Simulation summary

Ge5Sn3 (P3m1), -3.6% uniaxial strain along [0001], other dimensions held by PBE0 (remark: doubtful: the step to a band edge, which was taken from another method's bands, may not hold here) -> theoretical band gap Eg 0.46 eV
Al5Co2MnPtNi (Pm, No. 6) by SevenNet-l3i5 (machine-learned potential) -> formation energy from the elements -0.67 eV per atom
Al3P2As (P3m1, No. 156) by DFT-r2SCAN (remark: without LO-TO splitting) -> top zone-centre optical mode 443 1/cm
WC-type TaAs, +3% biaxial strain in the (0001) plane by optB88-vdW -> lowest q = 0 optical phonon frequency ν_opt (minus sign if imaginary) 224.2 1/cm
BaSrFeBiO6 (F-43m, No. 216), +3.6% biaxial strain in the (001) plane by RPBE (remark: not the ground state) -> maximum atom-resolved spin moment 2.639 μB
Nb2S5 (I4/mmm, No. 139) by DFT-PBEsol -> D(E) averaged from about 0.2 eV below to about 0.2 eV above EF 0.443 states/eV per atom
YSeH (P-6m2, No. 187), +1% biaxial strain in the (0001) plane by DFT-PBE -> theoretical band gap Eg 1.39 eV
RuMoN2 (P4/mmm) by RPBE -> D(E) averaged from about 0.2 eV below to about 0.2 eV above EF 0.880 states/eV per atom, average Fermi velocity 3.231 10⁵ m/s
alumotantite (AlTaO4), +1.6% biaxial strain in the (010) plane by DFT-r2SCAN -> energy relative to the unstrained structure 7.444 meV per atom, direction-averaged in-plane stress σip (positive for tension) 7.329 GPa
Sr2ZrTiO6 (Amm2, No. 38), started as Amm2 by MACE-MPA-0 (machine-learned potential) -> bulk modulus 123 GPa
CoZn3Fe8O16 (P-4m2, No. 115) by PBE+U -> atomic volume 11.1 Å3/atom
MnAl (Pm-3m, No. 221) by SevenNet-l3i5 (machine-learned potential) -> atomic volume 12.8 Å3/atom